- initially clean GaAs(110) after adsorption of 2.2 O atoms per nm², reaction O(g) → O(surface), in-plane supercell area: 1.35 nm2: HSE06//r2SCAN+rVV10 (remark: r2SCAN+rVV10 missed its lab check on metals; a rebuilt layer, which a real surface needn't reach) mean energy change of the reaction on going from zero to this coverage -5.07 eV
- clean Si0.5Ge0.5(100)-p(2×2) with asymmetric dimers after uptake of 9.8 O/nm², reaction O(g) → O(surface), in-plane supercell area: 1.23 nm2: RPBE//r2SCAN+rVV10 (remark: r2SCAN+rVV10 missed its lab check on metals; a rebuilt layer, which a real surface needn't reach; one random arrangement of the alloy) mean energy change of the reaction on going from zero to this coverage -6.45 eV
- initially bare Mo(211), after adsorbing 12.4 Br per nm², reaction HBr(g) → Br(surface) + 1/2 H2(g), 0.97 nm² cell: rev-vdW-DF2//r2SCAN+rVV10 (remark: r2SCAN+rVV10 missed its lab check; a rebuilt layer, which a real surface needn't reach; r2SCAN+rVV10's magnetism here may be an artefact) mean energy change of the reaction on going from zero to this coverage -1.44 eV
- silver (111) surface, bare before adsorption, with 10.4 × 10¹⁴ Br atoms/cm² adsorbed, reaction 1/2 Br2(g) → Br(surface), in-plane supercell area: 0.86 nm2: RPBE//r2SCAN+rVV10 (remark: r2SCAN+rVV10 missed its lab check; a rebuilt layer, which a real surface needn't reach) mean energy change of the reaction on going from zero to this coverage -0.80 eV, average reaction energy from 7.0 per nm² to this coverage -0.61 eV
- ruthenium (10-10) surface, bare before adsorption, with 8.7 × 10¹⁴ I atoms/cm² adsorbed, reaction HI(g) → I(surface) + 1/2 H2(g), in-plane supercell area: 0.92 nm2: r2SCAN+rVV10 (remark: this method missed its lab check; its electronic state is in doubt; r2SCAN+rVV10's magnetism here may be an artefact) mean energy change of the reaction on going from zero to this coverage -2.06 eV
- rhodium (100) surface, bare before adsorption, with 13.9 × 10¹⁴ Cl atoms/cm² adsorbed, reaction Cl(g) → Cl(surface), in-plane supercell area: 1.15 nm2: rev-vdW-DF2//r2SCAN+rVV10 (remark: r2SCAN+rVV10 missed its lab check; a rebuilt layer, which a real surface needn't reach; r2SCAN+rVV10's magnetism here may be an artefact) mean energy change of the reaction on going from zero to this coverage -2.85 eV
- initially bare rutile TiO2(110) surface at HBr coverage of 7.8 nm⁻², reaction HBr(g) → HBr(surface, split or whole), in-plane supercell area: 1.15 nm2: RPBE//r2SCAN+rVV10 (remark: not checked against measurements; a rebuilt layer, which a real surface needn't reach; sensitive to the slab's thickness) mean energy change of the reaction on going from zero to this coverage -0.07 eV, average reaction energy from 5.2 per nm² to this coverage 0.15 eV
- initially bare MgO(100), after replacing 11.4 O per nm² by S, reaction O(surface) + 1/2 S2(g) → S(surface) + 1/2 O2(g), 1.41 nm² cell: r2SCAN+rVV10 (remark: not checked against measurements; a rebuilt layer, which a real surface needn't reach; the slab may be too thin) mean energy change of the reaction on going from zero to this coverage 2.47 eV
- α-quartz SiO2(0001), first with 9.7 F per nm², then with 0.7 HF per nm² adsorbed on top, reaction HF(g) → HF(surface, split or whole), in-plane supercell area: 1.44 nm2: r2SCAN+rVV10 (remark: not checked against measurements; a rebuilt layer, which a real surface needn't reach) mean energy change of the reaction on going from zero to this coverage -0.51 eV
- β-Si3N4(10-10) slab, initially clean, following replacement of nitrogen by bromine (1.5 N nm⁻², 3 Br for each), reaction N(surface) + 3/2 Br2(g) → 3 Br(surface) + 1/2 N2(g), in-plane supercell area: 1.32 nm2: rev-vdW-DF2//r2SCAN+rVV10 (remark: not checked against measurements; a rebuilt layer, which a real surface needn't reach) mean energy change of the reaction on going from zero to this coverage -5.72 eV
- NbN(100) from a bare start, with 5.2 N per nm² substituted, each by 3 F, reaction N(surface) + 3/2 F2(g) → 3 F(surface) + 1/2 N2(g), in-plane supercell area: 0.78 nm2: r2SCAN+rVV10 (remark: not checked against measurements; a rebuilt layer, which a real surface needn't reach; the slab may be too thin) mean energy change of the reaction on going from zero to this coverage -10.67 eV
- niobium (110) surface, bare before adsorption, with 26.1 × 10¹⁴ H atoms/cm² adsorbed, reaction 1/2 H2(g) → H(surface), in-plane supercell area: 0.92 nm2: rev-vdW-DF2//r2SCAN+rVV10 (remark: r2SCAN+rVV10 missed its lab check) mean energy change of the reaction on going from zero to this coverage -0.67 eV, average reaction energy from 19.5 per nm² to this coverage -0.43 eV
- initially bare α-MoO3(010), after adsorbing 10.8 HF per nm², reaction HF(g) → HF(surface, split or whole), 1.29 nm² cell: r2SCAN+rVV10 (remark: not checked against measurements; a rebuilt layer, which a real surface needn't reach; the slab may be too thin) mean energy change of the reaction on going from zero to this coverage -0.58 eV, average reaction energy from 7.0 per nm² to this coverage -0.55 eV
- SrO-terminated (001) face of tetragonal SrTiO3, bare to begin with, after each of 2.5 O per nm² is replaced by 2 Br, reaction O(surface) + Br2(g) → 2 Br(surface) + 1/2 O2(g), in-plane supercell area: 1.21 nm2: rev-vdW-DF2//r2SCAN+rVV10 (remark: not checked against measurements; a rebuilt layer, which a real surface needn't reach) mean energy change of the reaction on going from zero to this coverage -1.44 eV
- hydroxyl-terminated cubic bixbyite Y2O3(111) carrying 3.1 bridging OH groups per nm², after 1.0 OH groups per nm² were each replaced by one Br, reaction OH(surface) + HBr(g) → Br(surface) + H2O(g), in-plane supercell area: 1.94 nm2: r2SCAN+rVV10 (remark: not checked against measurements) mean energy change of the reaction on going from zero to this coverage -1.22 eV, average reaction energy from 0.5 per nm² to this coverage -1.20 eV
- HBr/m-WO3(001) at a coverage of 5.5 HBr per nm², starting from the clean surface, reaction HBr(g) → HBr(surface, split or whole), in-plane supercell area: 1.08 nm2: rev-vdW-DF2//r2SCAN+rVV10 (remark: not checked against measurements) mean energy change of the reaction on going from zero to this coverage -0.77 eV, average reaction energy from 3.7 per nm² to this coverage -0.69 eV